Task: estimate the r2SCAN result for an O atom (bonded to 3 In; 2.68 Å from the defect) at interstitial H (charge -1; as H on metal; nearest metals Ga at 1.6 Å, In at 2.2 Å, Zn at 3.2 Å, Zn at 3.3 Å and Zn at 3.3 Å) in amorphous oxide with a metal composition of In:Ga:Zn = 3:1:2 (remark: such values missed their lab check; a learned potential made the glass; usually not the lowest form at this charge).
Answer: ¹⁷O C_Q 5.29 MHz and EFG tensor asymmetry 0.58

Q: What does LAK on r2SCAN geometries give for an O atom (bonded to 3 Ga; 3.66 Å from the defect) at interstitial H (charge -1; as H on metal; nearest metals Ga at 1.6 Å, Ga at 1.9 Å, Ga at 2.8 Å, Ga at 2.9 Å and Ga at 2.9 Å) in amorphous Ga2O3 (remark: such values missed their lab check; a learned potential made the glass; usually not the lowest form at this charge)?
A: The ¹⁷O C_Q is 5.17 MHz.

Task: estimate the r2SCAN with semicore states result for an O atom (bonded to 1 In, 1 Ga and 1 Zn at 1.81 to 2.11 Å) in amorphous oxide with a metal composition of In:Ga:Zn = 2:2:1 (pristine structure from quench run 3) (remark: such values missed their lab check; a learned potential made the glass).
Answer: ¹⁷O C_Q 4.60 MHz

Task: estimate the r2SCAN result for an O atom (bonded to 2 In and 1 Ga at 1.82 to 2.24 Å) in InGaZnO4 (amorphous, low density, 4.75 g/cm³) (pristine structure from quench run 7) (remark: such values missed their lab check; a learned potential made the glass; the sign means little, as η is near 1).
Answer: ¹⁷O C_Q -5.32 MHz and EFG tensor asymmetry 0.90

Q: What does LAK on r2SCAN geometries give for an O atom (bonded to 3 Ga at 1.86 to 1.90 Å) in amorphous In-Ga-Zn oxide (In:Ga:Zn = 1:3:2) (defect-free, quenched sample 3) (remark: such values missed their lab check; a learned potential made the glass)?
A: The ¹⁷O C_Q is 5.59 MHz.

Task: estimate the LAK on r2SCAN geometries result for an O atom (bonded to 2 In, 1 Ga and 1 Zn at 1.84 to 2.23 Å) in amorphous oxide with a metal composition of In:Ga:Zn = 3:1:1 (pristine structure from quench run 4) (remark: such values missed their lab check; a learned potential made the glass).
Answer: ¹⁷O C_Q 2.46 MHz

Task: estimate the r2SCAN result for an O atom (bonded to 1 In and 2 Ga; 2.94 Å from the defect) at an O vacancy holding one H (charge +1; as H on metal; the missing O was bonded to 3 Ga; nearest metals Ga at 1.8 Å, Ga at 2.0 Å, Ga at 2.1 Å, Ga at 2.8 Å and Ga at 3.4 Å) in amorphous In-Ga-Zn oxide (In:Ga:Zn = 1:4:1) (remark: such values missed their lab check; a learned potential made the glass).
Answer: ¹⁷O C_Q 5.87 MHz and EFG tensor asymmetry 0.60

Q: What does r2SCAN with semicore states give for an O atom (bonded to 2 In and 2 Ga at 1.87 to 2.64 Å) in amorphous In-Ga oxide (In:Ga = 3:1) (defect-free, quenched sample 2) (remark: such values missed their lab check; a learned potential made the glass)?
A: The ¹⁷O C_Q is 3.84 MHz.

Q: What does HSE06 on r2SCAN geometries give for an O atom (bonded to 1 In and 3 Zn at 1.90 to 2.22 Å) in amorphous oxide with a metal composition of In:Ga:Zn = 1:1:2 (pristine structure from quench run 4) (remark: such values missed their lab check; a learned potential made the glass)?
A: The ¹⁷O C_Q is 4.51 MHz.

Task: estimate the HSE06 on r2SCAN geometries result for an O atom (bonded to 2 In and 1 Zn; to 3 In and 1 Zn without the defect; 3.84 Å from the defect) at interstitial H (charge -1; as a hydroxyl; nearest metals Zn at 2.4 Å, Ga at 2.9 Å, In at 2.9 Å, In at 2.9 Å and In at 3.0 Å) in amorphous In-Ga-Zn oxide (In:Ga:Zn = 2:1:1) (remark: such values missed their lab check; a learned potential made the glass; it may ionize in a larger cell; metals trap two of the electrons, and in HSE06 such forms are almost never as stable as charge +1; the sign means little, as η is near 1).
Answer: ¹⁷O C_Q -3.16 MHz

Q: What does HSE06 on r2SCAN geometries give for an O atom (bonded to 3 In and 1 Ga; 2.73 Å from the defect) at an O vacancy (charge +2; the missing O was bonded to 2 In, 1 Ga and 1 Zn; nearest metals Ga at 2.3 Å, In at 2.3 Å, In at 2.5 Å, Zn at 2.7 Å and In at 3.6 Å) in amorphous oxide with a metal composition of In:Ga:Zn = 4:1:1 (remark: such values missed their lab check; a learned potential made the glass; includes a lasting rearrangement of the glass)?
A: The ¹⁷O C_Q is 2.71 MHz.

Task: estimate the HSE06 on r2SCAN geometries result for an O atom (bonded to 3 In and 1 Ga; 3.28 Å from the defect) at an O vacancy holding one H (charge -1; as H on metal; the missing O was bonded to 2 In and 1 Ga; nearest metals In at 1.4 Å, In at 1.9 Å, Ga at 2.2 Å, In at 3.4 Å and In at 3.4 Å) in a-In-Ga-O (cation ratio In:Ga = 2:1) (remark: such values missed their lab check; a learned potential made the glass; metals trap two of the electrons, and in HSE06 such forms are almost never as stable as charge +1).
Answer: ¹⁷O C_Q 2.63 MHz

Task: estimate the r2SCAN result for an O atom (bonded to 1 In and 2 Ga; 2.58 Å from the defect) at an O vacancy (charge 0; the missing O was bonded to 2 In and 1 Ga; nearest metals In at 2.2 Å, In at 2.3 Å, Ga at 2.9 Å, In at 3.0 Å and Zn at 3.4 Å) in amorphous oxide with a metal composition of In:Ga:Zn = 2:3:1 (remark: such values missed their lab check; a learned potential made the glass; it may ionize in a larger cell).
Answer: ¹⁷O C_Q 5.64 MHz and EFG tensor asymmetry 0.19

Task: estimate the r2SCAN result for an O atom (bonded to 2 In and 1 Zn; 3.37 Å from the defect) at an O vacancy holding one H (charge +1; as H on metal; the missing O was bonded to 3 In; nearest metals In at 2.1 Å, In at 2.1 Å, In at 2.6 Å, In at 3.3 Å and Zn at 3.5 Å) in amorphous oxide with a metal composition of In:Ga:Zn = 2:1:2 (remark: such values missed their lab check; a learned potential made the glass).
Answer: ¹⁷O C_Q -3.10 MHz and EFG tensor asymmetry 0.24

Task: estimate the HSE06 on r2SCAN geometries result for an O atom (bonded to 3 In and 1 Zn; 2.83 Å from the defect) at an O vacancy (charge +2; the missing O was bonded to 4 In; nearest metals In at 2.3 Å, In at 2.5 Å, In at 2.6 Å, In at 2.7 Å and Zn at 3.2 Å) in amorphous In-Zn oxide (In:Zn = 5:1) (remark: such values missed their lab check; a learned potential made the glass; the sign means little, as η is near 1).
Answer: ¹⁷O C_Q 2.90 MHz

Q: What does LAK on r2SCAN geometries give for an O atom (bonded to 1 Ga and 3 Zn; 3.20 Å from the defect) at an O vacancy holding one H (charge -1; as H on metal; the missing O was bonded to 1 Ga and 2 Zn; nearest metals Zn at 1.8 Å, Zn at 2.1 Å, Zn at 2.7 Å, Zn at 2.7 Å and Ga at 2.9 Å) in a-Ga-Zn-O (cation ratio Ga:Zn = 1:5) (remark: such values missed their lab check; a learned potential made the glass; metals trap two of the electrons, and in HSE06 such forms are almost never as stable as charge +1)?
A: The ¹⁷O C_Q is -3.20 MHz.